{"compound": "monoclinic Mo₃ReS₅Se₃", "space_group": "Pm", "method": "rev-vdW-DF2", "volume [Å³/atom]": 18.8}
{"compound": "Cu4InGa3O8", "space_group": "P-3m1", "method": "PBE+U", "computed largest eigenvalue gap in the neighborhood of the Fermi level [eV]": 0.867, "computed occupied-unoccupied gap [eV]": 0.867}
{"compound": "In2SeS", "space_group": "Pmn21", "method": "PBEsol", "compression modulus [GPa]": 32}
{"compound": "BiSbSeTe2", "space_group": "C2/m", "system": "sheet, 2 layers", "method": "LDA", "computed VBM–CBM gap [eV]": 0.40}
{"compound": "cubic ordered Al₀.₇₅In₀.₂₅Sb", "space_group": "P4̄3m", "method": "WC", "computed VBM–CBM gap [eV]": 0.72}
{"compound": "orthorhombic Ta₂NbGe₆", "space_group": "C222", "system": "(001)-oriented surface, 20.3 Å thin film", "method": "PET-OMAD-S (machine-learned potential)", "specific surface energy [J/m2]": 1.75}
{"compound": "tetragonal ordered Sn₀.₅Ge₀.₅Se", "space_group": "P4/mmm", "method": "r2SCAN+rVV10", "remark": "doubtful: the cell and its end members may not have kept one structure", "enthalpy of mixing ΔH_mix from the Fm3̄m end members SnSe and GeSe [meV per atom]": 32.00}
{"compound": "orthorhombic ordered In₀.₅Ga₀.₂₅Al₀.₂₅As₀.₂₅P₀.₇₅", "space_group": "Pmm2", "method": "PBE", "v_t (polycrystal) [km s⁻¹]": 2.950, "Debye temperature derived from elastic moduli [K]": 337.6}
{"compound": "α-zirconium monosilicide", "system": "(010)-oriented surface, 7.5 Å thin film", "method": "PW91", "computed VBM–CBM gap [eV]": 0.00, "experiment": "bulk ZrSi (B27, Pnma): band gap = 0 eV (metallic, no gap)"}
{"compound": "pyrite iridium(IV) oxide", "method": "PBEsol", "remark": "doubtful", "average DOS within approximately ±0.4 eV of the Fermi level [states/eV per atom]": 0.607}
{"compound": "zinc blende aluminium nitride", "method": "GW (G0W0@PBE)", "computed VBM–CBM gap [eV]": 4.75, "experiment": "band gap = 5.4 eV (zincblende, 0 K)"}
{"compound": "trigonal TiSnS₄", "space_group": "P3m1", "system": "neutral sulfur self-interstitial (Sᵢ), simulation box of 24 atoms", "method": "LDA", "computed largest eigenvalue gap in the neighborhood of the Fermi level [eV]": 0.394, "computed occupied-unoccupied gap [eV]": 0.394}
{"compound": "monoclinic ordered Ge₀.₇Si₀.₃", "space_group": "Cm", "system": "neutral germanium on the silicon site (Ge_Si) (site 3 of 3), 30-atom supercell, Si-rich conditions", "method": "LDA", "remark": "doubtful: it includes the strain energy of another functional's geometry", "formation energy E_f [eV]": -0.09}
{"compound": "Pt₂Pd₃", "system": "thin (100)-oriented layer, around 8 Å thick, {211} surface in the parent cubic setting", "method": "LDA", "workfunction [eV]": 5.36}
{"compound": "tetragonal ZrSi₄GeN₈", "space_group": "I4̄", "system": "neutral germanium on the silicon site (Ge_Si), 28-site supercell, all Δμ = 0 relative to the elemental phases", "method": "r2SCAN", "formation energy E_f [eV]": 2.52}
{"compound": "trigonal titanium monoaluminide (TiAl)", "space_group": "P3̄m1", "system": "(101̄0)-oriented surface, 5.1 Å thin film", "method": "WC", "average DOS within approximately ±0.2 eV of the Fermi level [states/eV per atom]": 1.266}